First-principles data

| Formula | Case | Theory | Remark | Core-level In 3d binding-energy shift (relative to its element's mean in the defect-free film) [eV] |
|---|---|---|---|---|
| a-InGaZnO4 obtained at a quenching rate of 3 K ps⁻¹ | In atom (with a share of the trapped electrons; neighbours O at 2.17, 2.18, 2.32, 2.37 and 2.44 Å; nearest metal Zn at 2.65 Å; 1.87 Å from the defect) at an O vacancy (charge 0; the missing O was bonded to 2 In, 1 Ga and 1 Zn; nearest metals Zn at 1.5 Å, In at 1.9 Å, Ga at 2.1 Å, In at 3.0 Å and Ga at 3.6 Å) | r²SCAN ΔSCF | not checked against measurements; a learned potential made the glass; includes a lasting rearrangement of the glass | -0.80 |